Calculated properties

| Compound | Symmetry | System | Functional | Remark | Result |
|---|---|---|---|---|---|
| S$_{2}$Se$_{2}$SnTi | P2/m | - | PBE+D3(BJ) | - | lowest Γ-point phonon frequency excluding acoustic modes (imaginary reported as negative) 53.57 cm⁻¹ |
| Al$_{2}$Ni | Fm$\bar{3}$m | with the lattice vectors of Al$_{2}$Cu | PBEsol | - | mean density of states in a window of roughly ±0.2 eV centred on E$_{F}$ 0.451 states/eV per atom; average Fermi velocity 8.755 10⁵ m/s; maximum site-projected spin moment 0.000 μB |
| CdHgS$_{3}$Zn | P3m1 | - | PBE | - | average volume per atom 24.3 Å3/atom |
| ThB6 | Pm-3m | +0.8% biaxial strain in the (001) plane | r²SCAN | without LO-TO splitting | top zone-centre optical mode 1299 cm⁻¹ |
| CuF$_{3}$Mg | P2/m | - | PBE | - | CBM effective mass 0.96 m_e |
| As$_{4}$Co$_{3}$Ni$_{11}$P$_{3}$ | P$\bar{6}$ | - | PBE | - | unit cell dimension a 9.407 Å; unit-cell edge length c 3.297 Å |
| InO$_{7}$ScSi$_{2}$ | C2 | - | PBE | - | average volume per atom 12.1 Å3/atom |
| HfSiC2 | P63mc | - | WC | - | E$_{form}$ -0.10 eV per atom |
| TiTa2NbCo8 | R3m | -1.6% uniaxial strain along [0001] | PBEsol | - | ⟨ε$_{⊥}$⟩ 0.411 % |
| Br$_{6}$Cs$_{2}$InLi | P4/mmm | P4/mmm ordering, 33% unlike pairs | HSE06@PBE | - | calculated bandgap 1.25 eV |
| GeSe | - | sheet | HSEsol | - | calculated lowest direct band-gap energy E$_{dir}$ 3.246 eV |
| AlIn$_{2}$N$_{3}$ | Cmc2$_{1}$ | - | PBE | - | calculated bandgap 0.50 eV |
| PbPdPtSb | P3m1 | - | PET-MAD-S 1.6 (machine-learned potential) | - | second-order elastic constant C$_{44}$ 33.68 GPa; Poisson's ratio from the Hill-averaged bulk and shear moduli 0.368; aggregate compressional wave velocity V$_{P}$ 3.349 km/s; polycrystalline shear wave velocity 1.529 km/s; Debye temperature derived from elastic moduli 184.4 K |
| CoCuIn$_{2}$ | P$\bar{6}$m2 | at 9 GPa | PBEsol | - | magnetization M 0.14 Bohr magnetons per atom |
| ZrIn3N4 | Pm-3m | - | LDA | - | lowest Γ-point phonon frequency excluding acoustic modes (imaginary reported as negative) 119.1 cm⁻¹ |
| CCu$_{3}$Se | Amm2 | uniaxially strained by +0.8% along [010] | PBE | - | unit cell dimension a 3.977 Å; lattice parameter b 6.184 Å; unit-cell edge length c 5.312 Å; ρ$_{calc}$ 7.159 g/cc; mean nearest-neighbour (NN) spacing 2.118 Å; shortest Cu–neighbor distance in the first coordination shell 2.005 Å |